First-principles data

Task: estimate the DFT (PBEsol) result for Sr<sub>2</sub>Ag<sub>2</sub>PSb in P-6m2 (+4.5% biaxial (10-10) strain at constant perpendicular cell length).
Answer: electronic density of states near the Fermi level (within about 0.2 eV) 0.049 states/eV per atom, strain energy E<sub>s</sub> 33.71 meV per atom and average in-plane stress (tensile positive) 4.304 GPa

Q: What does r²SCAN+D4 give for C<sub>4</sub>N<sub>5</sub>Se<sub>3</sub> in P-1 (P = 4.5 GPa)?
A: The electronic density of states near the Fermi level (within about 0.4 eV) is 0.149 states/eV per atom.